When CmZnPO (space group R3̄m) is calculated with r2SCAN, the bulk modulus is 102 GPa. When Ba4AsTe2Br (space group I4/mmm) is calculated with r2SCAN+rVV10, the bulk modulus is 31 GPa. We ran r2SCAN on ScHf₄N₄ (space group I4/m) and found that its bulk modulus is 222 GPa. When CaSn₂N₂ (space group R3̄m) is calculated with r2SCAN+rVV10, the bulk modulus is 46 GPa. We ran r2SCAN on LiLaNdSbO6 (space group P-1) and found that its bulk modulus is 105 GPa. We ran r2SCAN on BaZr₂As (space group Cmcm) and found that its bulk modulus is 23 GPa. We ran PBEsol on Cs₂MgAu₉ (space group Pmm2) and found that its bulk modulus is 74 GPa. When HoMo₁₅C₈ (space group P1) is calculated with r2SCAN, the bulk modulus is 283 GPa. When BaGd₂NiO₅ (space group Immm) is calculated with r2SCAN, the bulk modulus is 140 GPa. We ran r2SCAN on LiCo₂Al (space group I4/mmm) and found that its bulk modulus is 119 GPa. When Ga₂Al₇As₉ (space group P3m1) is calculated with r2SCAN+rVV10, the bulk modulus is 77 GPa. We ran r2SCAN on NaGaGeO₄ (space group R3) and found that its bulk modulus is 65 GPa. We ran r2SCAN+rVV10 on La4O4N (space group R-3m) and found that its bulk modulus is 129 GPa. When Ba₁₂Ru₃O₁₇ (space group Immm) is calculated with r2SCAN, the bulk modulus is 94 GPa. When ZnAl6As4Se4 (space group P-421m) is calculated with r2SCAN+rVV10, the bulk modulus is 59 GPa. We ran r2SCAN on Sm2Zr2O5SeS (space group C2/m) and found that its bulk modulus is 129 GPa.